First-principles data

compound & space group & case & method & remark & result \\
\hline
neptunium germanide (NpGe3) & P4/mmm, no. 123 & neutral neptunium-site vacancy (V_Np), supercell of 32 atoms, under germanium-rich conditions & r2SCAN & doubtful: it includes the strain energy of another functional's geometry & energy of formation 1.5 eV \\
intermetallic Pt2Ga2Al & P-3m1, no. 164 & substitutional silicon on the gallium site (Si_Ga), 1-in-18 replacement & r2SCAN & - & lattice parameter along the a axis 4.249 Å; lattice constant c 5.160 Å; average of the 11 shortest interatomic distances from the doping site 2.784 Å; relative change in volume per atom -0.180 % \\
strontium silver silicide (SrAg2Si2) & I4/mmm, no. 139 & substitutional copper on the silver site (Cu_Ag), with 25% copper & PBEsol & - & electronic DOS in a window of about ±0.4 eV centered on the Fermi energy 0.321 states/eV per atom \\
ordered Hf0.4Zr0.6Se1.4Te0.6 & Cm, no. 8 & nanosheet, number of layers: 2 & rVV10 & - & WF 5.1 eV \\
NbWSi3C5 & P3m1 & - & r2SCAN & - & lattice parameter along the a axis 3.142 Å; lattice constant c 13.54 Å \\
FeSn2 & I4/mcm & Re substituting for Fe, 1 in 8 & r2SCAN & not the ground state & lattice parameter along the a axis 6.622 Å; lattice constant c 5.324 Å; average of the 10 shortest interatomic distances from the doping site 2.801 Å; relative change in volume per atom 0.663 % \\
Hg2SSe & I-42d & Bi substituting for Se, 1 in 10 & PBEsol & - & calculated energy of the lowest unoccupied state relative to the highest occupied state 0.000 eV \\
Sr3As2 & Immm & (100) surface, 9.1 Å film & r2SCAN & - & E_surf 0.8 J m-2 \\
(110)-oriented intermetallic Ta2VFe surface & Fm-3m, no. 225 & 4.3-Å-thick slab & PBEsol+DMFT & - & long-time d-shell moment in the paramagnet (maximum over sites) 0.814 Bohr magnetons; instantaneous d-shell moment (maximum over sites) 2.047 Bohr magnetons; quasiparticle mass enhancement 1.502 \\
ordered NbMo0.5W0.5Se4 & Pm, no. 6 & - & BEEF-vdW & doubtful: it includes the strain energy of another functional's geometry & E_form -0.7 eV atom⁻¹ \\
CdHg3Te4 & R3m & neutral Te vacancy (site 3 of 4), 32-atom cell & HSE06 & - & calculated largest spacing between adjacent energy levels near the Fermi level 0.645 eV; calculated energy of the lowest unoccupied state relative to the highest occupied state 0.645 eV \\
S2Sc3Se & Immm, no. 71 & neutral scandium-site vacancy (V_Sc) (site 2 of 2), 30 atoms per supercell, pure elements as reference & MACE-MPA-0 (machine-learned potential) & - & energy of formation 0.9 eV \\
TiP2O6F2 & P-3 & Si substituting for P, 1 in 6 & rVV10 & - & energy of substitution 0.4 eV \\
lithium bismuth antimonide (Li9BiSb2) & Immm, no. 71 & (001) surface, 6.9-Å-thick slab & TASK & - & ionization energy 4.0 eV \\
(10-10)-oriented intermetallic MgScGa surface & P-62m, no. 189 & 18.1-Å-thick slab & LDA & - & electronic DOS in a window of about ±0.2 eV centered on the Fermi energy 0.537 states/eV per atom \\
calcium lead bromide (Ca2PbBr6) & C2/m, no. 12 & nanosheet, 1L nanosheet & LDA & doubtful: it includes the strain energy of another functional's geometry & E_form -2.0 eV atom⁻¹ \\